Simulation summary

Co(0001) with no preadsorbed species, band of the antisymmetric C-H stretch of CH3 bonded to C (2 modes per cell) at the reacting site after the step EtSH → SEt* + H* (EtSH dissociates at a bond to H), in-plane cell area of 0.8 nm² by r2SCAN+rVV10 (remark: such values missed their lab check in r2SCAN+rVV10; the product may have lower forms) -> lowest harmonic normal-mode frequency within the band 3071 cm⁻¹, maximum harmonic wavenumber among the band's modes 3091 cm⁻¹
bare Ru(0001), band of the umbrella of CH3 bonded to Ru and Si (2 modes per cell) at the reacting site before the step Cl* + SiMe3* → SiMe3Cl (earlier: SiMe3Cl dissociates at its bond to Cl), 1.0 nm² cell by r2SCAN+rVV10 (remark: such values missed their lab check in r2SCAN+rVV10) -> lowest harmonic normal-mode frequency within the band 1295 cm⁻¹, maximum harmonic wavenumber among the band's modes 1307 cm⁻¹
β-Si3N4(0001) with 6.0 NH2 and 6.0 NH per nm², band of the scissor of NH2 bonded to Si (6 modes per cell) at the reacting site before the step N-MoF5* + N2H4 → N-MoF4(NHNH2)* + HF (earlier: MoF6 binds at N-H and loses F as HF; one surface proton had also moved), 1.5 nm² cell by r2SCAN+rVV10 (remark: such values missed their lab check in r2SCAN+rVV10) -> lowest harmonic normal-mode frequency within the band 1535 cm⁻¹, maximum harmonic wavenumber among the band's modes 1557 cm⁻¹, vibrational wavenumber (harmonic, probing field normal to the surface) 1554 cm⁻¹, band position (harmonic, electric vector parallel to the surface) 1541 cm⁻¹
Q³ α-cristobalite SiO2(101) surface (4.9 SiOH nm⁻²), band of the bend of CH bonded to two C and Hf (mixed with the C-C stretch of CH bonded to two C and Hf; the highest in wavenumber of 6 such; 2 modes per cell) at the reacting site after the step O-H* + HfCp(NMe2)3 → O-Hf(C5H5)(NMe2)2* + HNMe2, in-plane cell area of 1.6 nm² by r2SCAN+rVV10 (remark: such values missed their lab check in r2SCAN+rVV10; the product may have lower forms) -> lowest harmonic normal-mode frequency within the band 1462 cm⁻¹, maximum harmonic wavenumber among the band's modes 1469 cm⁻¹
Si(100)-(2×1), with one H on each dimer atom, band of the Hf-N stretch of N bonded to two C and Hf (mixed with the rock of CH3 bonded to N; 2 modes per cell) at the reacting site after the step Si-H* + HfCp(NMe2)3 → Si-Hf(C5H5)(NMe2)2* + HNMe2, 1.2 nm² cell by r2SCAN+rVV10 (remark: the product may have lower forms) -> lowest harmonic normal-mode frequency within the band 538 cm⁻¹, maximum harmonic wavenumber among the band's modes 545 cm⁻¹
Si0.25Ge0.75(001)-2×1:H (termination intact outside the reaction site), band of the rock of SiH3 bonded to Si (mixed with the motion of the slab's own bonds; 4 modes per cell) at the reacting site after the step Si2H6(g) → SiH3* + SiH3* (at the two atoms of one dimer (bare Si and bare Si)), in-plane cell area of 2.5 nm² by r2SCAN+rVV10 (remark: the product may have lower forms) -> lowest harmonic normal-mode frequency within the band 511 cm⁻¹, maximum harmonic wavenumber among the band's modes 530 cm⁻¹
Si0.5Ge0.5(001)-2×1:H (termination intact outside the reaction site), band of the antisymmetric deformation of SiH3 bonded to Si (4 modes per cell) at the reacting site after the step Si2H6(g) → SiH3* + SiH3* (at the two atoms of one dimer (bare Si and bare Si)), in-plane cell area of 2.5 nm² by r2SCAN+rVV10 (remark: the product may have lower forms) -> lowest harmonic normal-mode frequency within the band 933 cm⁻¹, maximum harmonic wavenumber among the band's modes 938 cm⁻¹
AlN(0001), with NH2 on three in four of the top Al atoms and NH3 on the rest, band of the N-H stretch of hydrogen-bonded NH3 bonded to Al (the lower in wavenumber of 2 such; 3 modes per cell), 1.0 nm² cell by r2SCAN+rVV10 (remark: the slab has an unscreened polarization field) -> lowest harmonic normal-mode frequency within the band 2946 cm⁻¹, maximum harmonic wavenumber among the band's modes 2951 cm⁻¹
2×1-reconstructed (100) face of germanium with one hydrogen atom chemisorbed on every dimer atom, band of the bend of GeH bonded to three Ge (6 modes per cell) at the reacting site before the step Ge-H* + MoO2Cl2 → Ge-MoO2Cl* + HCl, in-plane cell area of 1.3 nm² by r2SCAN+rVV10 -> lowest harmonic normal-mode frequency within the band 549 cm⁻¹, maximum harmonic wavenumber among the band's modes 559 cm⁻¹
saturated GaN(10-10) with one Ga–NH2 bond per topmost Ga and one N–H bond per topmost N, band of the bend of NH bonded to three Ga (12 modes per cell), in-plane cell area of 1.0 nm² by r2SCAN+rVV10 -> lowest harmonic normal-mode frequency within the band 981 cm⁻¹, maximum harmonic wavenumber among the band's modes 1060 cm⁻¹
W(110), with half a layer of O in threefold hollows (2×1), band of the symmetric W-O stretch of O bonded to three W (8 modes per cell), 1.1 nm² cell by r2SCAN+rVV10 (remark: such values missed their lab check in r2SCAN+rVV10) -> lowest harmonic normal-mode frequency within the band 552 cm⁻¹, maximum harmonic wavenumber among the band's modes 597 cm⁻¹
saturated GaAs(110) with one Ga–OH bond per topmost Ga and one As–H bond per topmost As, band of the Ga-O stretch of OH bonded to Ga (mixed with the motion of the slab's own bonds; 6 modes per cell), in-plane cell area of 1.4 nm² by r2SCAN+rVV10 -> lowest harmonic normal-mode frequency within the band 618 cm⁻¹, maximum harmonic wavenumber among the band's modes 632 cm⁻¹